First-principles data

Task: estimate the PBE+D3(BJ) result for a free-standing 2D crystal of CdI2-type hafnium disulphide (4 layers).
Answer: cleaving energy 0.42 J/m²

Task: estimate the r²SCAN result for Hf3Ge2 [P4/mbm].
Answer: density of states within about 0.4 eV of the Fermi energy 0.565 states/eV per atom